PBEsol gives V3WCr in C2/m a density of states within about 0.2 eV of the Fermi level of 1.013 states/eV per atom.
r²SCAN+D3(BJ) gives the (100) surface of ScPdAuAg in I-4m2 (8.0 Å film) a density of states within about 0.2 eV of the Fermi level of 0.704 states/eV per atom.
PBEsol predicts that the (110) surface of Hf5CoZn4 in P4/mmm (9.1 Å film) has a density of states within about 0.2 eV of the Fermi level of 0.932 states/eV per atom.
PBEsol predicts that a (100)-oriented PtPd3P surface in C2/m (10.9 Å slab) has a density of states within about 0.2 eV of the Fermi level of 0.543 states/eV per atom.
BEEF-vdW gives a (0001)-oriented MgNi2Cu3 surface in R-3m (12.5 Å slab) (remark: doubtful) a density of states within about 0.2 eV of the Fermi level of 0.731 states/eV per atom.
LDA gives a (110)-oriented Pt2ZnSi2 surface in C2/m (16.5 Å slab) a density of states within about 0.2 eV of the Fermi level of 0.275 states/eV per atom.
HSE06 predicts that the (001) surface of Cu4MnTe4 in I-42m (17.7 Å film) has a density of states within about 0.2 eV of the Fermi level of 0.384 states/eV per atom, a spin polarisation near the Fermi level of 27.50 % and a largest spin moment on one atom of 4.252 μB.
r²SCAN+SOC gives the (110) surface of Zr4Al in I4/m (14.9 Å film) a density of states within about 0.2 eV of the Fermi level of 1.274 states/eV per atom.
PBEsol gives a (110)-oriented TiV2Mo surface in F-43m (4.3 Å slab) a density of states within about 0.2 eV of the Fermi level of 1.744 states/eV per atom.
r²SCAN predicts that a (100)-oriented Ta4Nb5 surface in I4/mmm (9.8 Å slab) has a density of states within about 0.2 eV of the Fermi level of 0.789 states/eV per atom.
PBEsol gives the (11-20) surface of Ta2BP in P63/mmc (5.0 Å film) a density of states within about 0.2 eV of the Fermi level of 0.502 states/eV per atom.
HSEsol predicts that a (110)-oriented GaGe2Bi surface in I-42d (6.4 Å slab) (remark: doubtful) has a density of states within about 0.2 eV of the Fermi level of 0.218 states/eV per atom.